DFT results

YHf₂B₆ (yttrium hafnium boride) (space group P6/mmm) was studied in GGA-PBEsol, where its net magnetic moment equals 0.0 μB per atom.
Within r2SCAN meta-GGA, LiCu₅B₁₂O₂₄ (space group I4̄) is found to have a volume of 9 Å³ per atom.
Ag₅In₂ intermetallic (space group Cccm) was studied in r2SCAN meta-GGA, where its theoretical band gap equals 0.0 eV.
NaB₃ (sodium boride) (space group P4/mbm) was studied in HSE06 hybrid DFT, where its theoretical least direct gap equals 1.62 eV, its density equals 2.33 g/cm³ and its energy above competing phases equals -15 meV/atom.